r²SCAN predicts that substitutional C on the Al site in 2H-aluminum nitride (charge state 0, 1 unpaired spin, C displaced from the lattice site) has an on-site force constant of C along the softest direction of 2.7 eV/Å², an intermediate principal on-site spring constant k_mid of carbon of 30.6 eV/Å² and an on-site IFC of C (stiffest axis) of 31.9 eV/Å².

HSE gives substitutional C on the Al site in cubic aluminum phosphide (in the q = +1 charge state) an onsite force constant Φ_ii of the carbon atom along any direction of 14.4 eV/Å².

r²SCAN predicts that C on Zn's site in wurtzite ZnO (P63mc) (charge +2, C relaxed off the site) (remark: rough, as an atom is too loosely held to be harmonic) has an on-site force constant of C along the softest direction of 19.8 eV/Å², an intermediate principal on-site spring constant k_mid of carbon of 59.8 eV/Å² and an on-site IFC of C (stiffest axis) of 60.6 eV/Å².

HSE predicts that substitutional C on the O site in rutile tin dioxide (+4 charge state, C relaxes to an interstitial-like position next to the vacated site) (remark: rough, as a distortion around the defect is nearly unstable) has an on-site force constant of C along the softest direction of 24.0 eV/Å², an intermediate principal on-site spring constant k_mid of carbon of 66.5 eV/Å² and an on-site IFC of C (stiffest axis) of 71.3 eV/Å².

GGA-PBEsol predicts that substitutional C on the In site in zinc-blende indium phosphide (charge state 0, 1 unpaired spin, C displaced from the lattice site) has an on-site force constant of C along the softest direction of 3.4 eV/Å², an intermediate principal on-site spring constant k_mid of carbon of 17.8 eV/Å² and an on-site IFC of C (stiffest axis) of 17.8 eV/Å².

r²SCAN gives C on B's site in cubic BAs (F-43m) (charge +1) an onsite force constant Φ_ii of the carbon atom along any direction of 16.1 eV/Å².

r²SCAN predicts that substitutional C on the Hf site in m-hafnia (-4 charge state, C relaxes to an interstitial-like position next to the vacated site) has an on-site force constant of C along the softest direction of 11.6 eV/Å², an intermediate principal on-site spring constant k_mid of carbon of 22.5 eV/Å² and an on-site IFC of C (stiffest axis) of 33.0 eV/Å².

HSE gives substitutional C on the Mg site in magnesium oxide (Fm-3m) (q = -2, 2 unpaired spins, C relaxed into an interstitial-vacancy-like geometry) an on-site force constant of C along the softest direction of 7.2 eV/Å², an intermediate principal on-site spring constant k_mid of carbon of 9.9 eV/Å² and an on-site IFC of C (stiffest axis) of 43.2 eV/Å².

GGA-PBEsol gives a C interstitial in germanium-I (q = +1, spin S = 1/2) (remark: rough, as its electronic state depends on the k-points; the host's gap nearly or wholly closes in this functional; the force constants are rough; sensitive to a small gap between the defect's levels) an on-site force constant of C along the softest direction of 1.7 eV/Å², an intermediate principal on-site spring constant k_mid of carbon of 20.7 eV/Å² and an on-site IFC of C (stiffest axis) of 23.0 eV/Å².

r²SCAN predicts that substitutional C on the B site in c-boron phosphide (charge-neutral, 1 unpaired spin) (remark: sensitive to a small gap between the defect's levels) has an onsite force constant Φ_ii of the carbon atom along any direction of 17.3 eV/Å².

GGA-PBEsol gives C on Ga's site in zinc-blende GaP (F-43m) (charge -1, C relaxed off the site) (remark: from a small supercell, whose images affect the defect strongly) an on-site force constant of C along the softest direction of 3.3 eV/Å², an intermediate principal on-site spring constant k_mid of carbon of 21.8 eV/Å² and an on-site IFC of C (stiffest axis) of 21.8 eV/Å².

GGA-PBEsol gives a substitutional C dopant in diamond cubic silicon (charge-neutral) an onsite force constant Φ_ii of the carbon atom along any direction of 13.6 eV/Å².